Simulation summary

compound & space group & theory & remark & result \\
\hline
WSi2N4/PtSTe heterobilayer & - & r2SCAN+rVV10 with HSE06 band edges & this method failed a lab check: barrier for holes & valence band offset ΔEv (positive if lower in WSi2N4) 0.793 eV \\
cubic GaAs(110) on monoclinic AlGa3N4(010) [wurtzite (11-20)] & - & r2SCAN+rVV10 with HSE06 band edges & - & valence band offset ΔEv (positive if lower in AlGa3N4) 1.53 eV; conduction band offset ΔEc (positive if lower in AlGa3N4) -0.895 eV \\
monolayer WSSe (Se side down) on Ni(111) & - & r2SCAN+rVV10 & - & unrelaxed work of separation W_sep 1.02 J/m2; interlayer distance 2.37 angstrom; WF of the contact 4.99 eV; shift of the vacuum level caused by the 2D overlayer -0.108 eV \\
monoclinic SrGeO3(10-1) covered by cubic Cu(111) & - & r2SCAN+rVV10 with HSE06 band edges & this method failed a lab check: a barrier's change between two metals on one substrate & n-type Schottky barrier height 1.16 eV; p-type Schottky barrier height 4.11 eV \\
cubic GaP(110) on rhombohedral CuRhO2(10-14) & - & r2SCAN+rVV10 with HSE06 band edges & - & valence band offset ΔEv (positive if lower in CuRhO2) 0.507 eV; conduction band offset ΔEc (positive if lower in CuRhO2) 0.428 eV \\
Al0.1875Ga0.8125N/In0.25Al0.75N interface, (0001) orientation, at the in-plane lattice constant of Al0.1875Ga0.8125N & - & HSE06 + SOC & - & calculated bandgap of Al0.1875Ga0.8125N 3.60 eV; calculated bandgap of In0.25Al0.75N 3.57 eV \\
MnNi12Sb3 & P4/mmm & PBEsol & - & calculated E_gap 0.0 eV \\
Im-3m Cr(110) on R-3m NaHF2(01-12) & - & r2SCAN+rVV10 with HSE06 band edges & this method failed a lab check: a barrier's change between two metals on one substrate & n-type Schottky barrier height 2.08 eV; p-type Schottky barrier height 7.33 eV \\